DFT results

At the r²SCAN on r²SCAN+rVV10 geometries level, the reaction Si-O + HCl → Si-Cl + H-O of one molecule with one Si-O bond in borosilicate glass (BSG) with 4 B atoms per 15 Si atoms (Si30B8O72 cell) (at a typical Si–O–Si linkage of 151°, breaking bond 1.62 Å, target Si bonded to 4 O, leaving O to 2 Si) (remark: barely checked against measurements; the glass is a bond-switching model; probably about 0.2 eV too low, to judge by coupled cluster on molecules) shows a transition-state energy (relative to the free gas and the empty glass) of 1.82 eV and an activation barrier (from the molecule's lowest state beside the bond) of 2.05 eV.

At the r²SCAN+rVV10 level, an antiparallel bilayer of CdI2-type ZnCl2 in AbC AcB stacking (sites lettered from the bottom, anions in capitals) (remark: not checked against measurements) shows an electrostatic potential step (vacuum above minus below) of -2.5 mV, a mean electrostatic potential at the upper layer's atoms minus the lower's of -1.8 mV and an electron transfer from the lower layer to the upper of -0.02 ×10¹² cm⁻².

At the r²SCAN+rVV10 level, SiH2I2 on OH/H-terminated Ge(100)-(2×1), one of each per dimer, with the OH groups all on one side of the dimer row (molecular adsorption, coverage 0.78 nm⁻²) (remark: not checked against measurements; at best metastable, as a reacted form is lower in r2SCAN+rVV10) shows an adsorption energy (negative if bound) of -0.65 eV.

According to r²SCAN+rVV10, (methylcyclopentadienyl)trimethylplatinum on pristine ruthenium (0001) (molecular adsorption, coverage 0.99 nm⁻²) (remark: partly dissociated, with a bond stretched by over 18%; at best metastable, as a reacted form is lower in r2SCAN+rVV10) has a net Bader charge on the adsorbate of -1.00 e and a work function change on adsorption of -1.16 eV.

According to LAK on r²SCAN geometries, an O atom (bonded to 1 In and 2 Ga; 2.66 Å from the defect) at an O vacancy holding one H (charge +1; as H on metal; the missing O was bonded to 3 In and 1 Ga; nearest metals In at 2.3 Å, In at 2.4 Å, Ga at 2.4 Å, In at 2.5 Å and Ga at 2.8 Å) in amorphous indium gallium zinc oxide with an atomic ratio of In:Ga:Zn = 2:3:1 (remark: such values missed their lab check; a learned potential made the glass) has a quadrupole coupling C_Q of ¹⁷O of 5.14 MHz.

According to HSE06 ΔSCF on r²SCAN+rVV10 geometries, a surface Zn atom (bonded to 3 O, and to O of the adsorbate; level with the adsorbate-free surface's top heavy atom; one of 2 alike) beside reacted hexafluoroacetylacetone (enol) (split into C5HF6O2 (on Zn) and H (on O)) on pristine (10-10)-oriented slab of wurtzite-phase ZnO (surface coverage 0.75 nm⁻²) (remark: its lab check passed, but had no case like this; its calibration, in a metal, may not carry over; other products may be lower) has a core-level Zn 2p3/2 binding energy (from the vacuum level of the adsorbate-free surface, calibrated to one measured line) of 1026.40 eV.

At the ωB97M-V/C-PCM//B3LYP-D4 level, the aqueous cleavage of the Sn-O bond of Sn(OH)3-OGa(OH)2(H2O) (a cluster model of an oxide of In, Ga, Zn or Sn, such as IGZO or ITO) by water (hydrolysis in pure water, 3 additional explicit water molecules) (remark: this method missed its lab check; the metal has fewer neighbors than in many solids, so may react far more easily than its film; the metal may hold too few waters; ωB97M-V's barriers on metals are below measured ones; forms with a further bridge, which can be much lower, were left out) shows a Gibbs energy barrier at 25 °C (largest rise from the reactants or any minimum reached first) of 51.8 kJ/mol and a log10 of the Eyring rate per bond in s⁻¹ (25 °C, in pure water) of 3.7.

At the rev-vdW-DF2 level, an ordered monolayer of the alkyne C14H26 (R-C≡CH → RCC* + ½ H2, R = dodecyl) on bare Ag(111) (4.63 molecules per nm², 1 per cell) (remark: this kind of calculation missed its lab check; such tilts were far too large) shows a tilt of the tails from the surface normal of 39 degrees.

At the r²SCAN + one-dimensional multiphonon theory with HSE06 coupling level, a P–vacancy defect pair (P(Si)–V(Si)) in 4H-carborundum (Si(h) and Si(k) sites, total magnetization 1 μ_B (q = -2) and 0 μ_B (q = -3)) (remark: such values missed their lab check badly, and real capture can be far faster) shows a direct multiphonon capture cross-section at 300 K (electron capture at charge -2) of 1e-20 cm².

At the RPBE//rev-vdW-DF2 level, the reaction CCCCC* → CCC* + C2* on Al/Cu-terminated η2-CuAl(001) (axes b < c < a) (remark: the barrier may be far too high, as the path may not begin at the reactant's lowest pose) shows an activation barrier from the adsorbed reactant of 1.96 eV.

At the r2SCAN level, an O atom (bonded to 1 In and 2 Ga; 2.56 Å from the defect) at an O vacancy (charge 0; the missing O was bonded to 1 In and 2 Ga; nearest metals Ga at 1.3 Å, Ga at 1.4 Å, In at 2.6 Å, Ga at 3.3 Å and In at 3.7 Å) in amorphous In-Ga mixed oxide with a molar In-to-Ga ratio of 1:5 (remark: not checked against measurements; a learned potential made the glass; with the core hole its sign may differ) shows an initial-state O 1s binding-energy shift (relative to its element's mean in the defect-free film) of 0.00 eV and an initial-state O 1s binding-energy shift (relative to the same atom without the defect) of 0.12 eV.

At the harmonic transition-state theory on optB88-vdW//rev-vdW-DF2 level, CCHCHCHCC* dissociation into CCHCHCHC* and C* on the Al/Ru-terminated RuAl(110) surface (remark: the same calculation in rev-vdW-DF2 missed its lab check on barriers) shows a log10 of the forward rate constant in s⁻¹ (200 °C) of -0.5, a log10 of the forward rate constant in s⁻¹ (300 °C) of 1.7, a log10 of the forward rate constant in s⁻¹ (400 °C) of 3.3 and a log10 of the backward rate constant in s⁻¹ (300 °C, per site at unit coverages) of -3.2.